Computed values

Crystal	Space group	Functional	Volume [Å³/atom]
tetragonal intermetallic Ta3Mo2Rh	P4/mmm	SevenNet-l3i5 (machine-learned potential)	16.7